trigonal ScHf₃N₂ (P3̄m1, trigonal), neutral hydrogen in an interstitial position, vs. pure elements, 36 atoms/cell by GGA-PBEsol → defect formation energy -1.20 eV